Computed values

DFT-r2SCAN run on MgCuGe (P4/nmm) finished: reflectance (450 nm) = 39 %, reflectance (550 nm) = 24 %, reflectance (633 nm) = 56 %, reflectance (650 nm) = 59 %
DFT-r2SCAN run on Pd5GaAs (P4/mmm) finished: reflectance (450 nm) = 60 %, reflectance (550 nm) = 67 %, reflectance (633 nm) = 67 %, reflectance (650 nm) = 66 %
DFT-r2SCAN run on Sr6CaSn3N2 (Cmmm) finished: reflectance (450 nm) = 38 %, reflectance (550 nm) = 39 %, reflectance (633 nm) = 36 %, reflectance (650 nm) = 36 %
DFT-r2SCAN run on TaCuSi (Pnma) finished: reflectance (450 nm) = 47 %, reflectance (550 nm) = 48 %, reflectance (633 nm) = 47 %, reflectance (650 nm) = 48 %